Calculated properties

Compound	Symmetry	Method	Result
monoclinic Ca2RhGe2	C2/m	r²SCAN	G-modulus 43.1 GPa; modulus of elasticity in tension 107 GPa; transverse contraction ratio 0.24; density ρ 5.07 g cm⁻³; bulk modulus of elasticity 66.4 GPa; elastic anisotropy (universal index) 0.36
monoclinic TaPdPt3	C2/c	r²SCAN	ε2^inter(0.5 eV) 88; ε2^inter(0.75 eV) 57; ε2^inter(1 eV) 41; ε2^inter(1.25 eV) 33; ε2^inter(1.5 eV) 27; ε2^inter(2 eV) 26
monoclinic CaBi3Se6	P2_1/m	r²SCAN+rVV10	first-neighbor distance r(Bi–Se) 2.76 Å; first-neighbor distance r(Ca–Se) 3.02 Å
Na2AgPmBr6	R3	r²SCAN+rVV10	first-neighbor distance r(Ag–Br) 2.80 Å; first-neighbor distance r(Pm–Br) 2.85 Å; first-neighbor distance r(Na–Br) 2.87 Å
monoclinic Mg2PdAu2	C2/m	r²SCAN	reflectance at a wavelength of 450 nm 55 %; reflectance at a wavelength of 550 nm 70 %; reflectance at a wavelength of 633 nm 74 %; reflectance at a wavelength of 650 nm 75 %
In2Sn3Bi2	Pnnm	r²SCAN+rVV10	lightness in the CIE L*a*b* color space 93; redness (a*) 0.00; CIE b* 1; chroma C* 1
tetragonal Mg2CdZn2S5	I-4m2	r²SCAN	formation energy -1.2 eV/atom
monoclinic KPbVO5	C2/c	r²SCAN	average net Bader charge per K atom 0.87 e; average net Bader charge per Pb atom 2.22 e; average net Bader charge per V atom 2.27 e; average net Bader charge per O atom -1.07 e
triclinic C24H30N4NiO2	P-1	HSE06	calculated E_gap 3.5 eV
hexagonal Pr7Pt3	P6_3mc	r²SCAN	G-modulus 16.4 GPa; modulus of elasticity in tension 44.8 GPa; transverse contraction ratio 0.36; density ρ 8.77 g cm⁻³; bulk modulus of elasticity 53.2 GPa; elastic anisotropy (universal index) 0.07
epsilon1-copper germanide	Pmmn	r²SCAN	Cu 3d orbital occupancy per atom 9.8; Cu 3d-band center vs. EF (occupied states) -3.44 eV; Ge 4s orbital occupancy per atom 1.6; Ge 4s-band center vs. EF (occupied states) -9.26 eV; Ge 4p orbital occupancy per atom 3.5; Ge 4p-band center vs. EF (occupied states) -4.35 eV
trigonal Ba2Sr3In4	P-3m1	r²SCAN	intraband plasma frequency 2.59 eV; RMS Fermi velocity 3.98 ×10⁵ m/s; figure of merit ρ0λ 30.8 ×10⁻¹⁶ Ω m²; minimum plasma frequency 2.13 eV; largest intraband plasma frequency 3.34 eV; product of bulk resistivity and mean free path (ρ0λ) along the optimal axis 19.6 ×10⁻¹⁶ Ω m²
Cd(HF)(AsF6)2	P21/c	r²SCAN	hole mass along an axis tilted 10° from [10−1] 32 m_0
Ca6AsP2I3	C2/m	r²SCAN+rVV10	C46 3.6 GPa
Li6Rh2O7	P-1	HSE06	calculated minimum direct energy gap 1.41 eV
tetragonal V2MoAu	P4/nmm	r²SCAN	DOS at EF with SOC 0.71 per eV per atom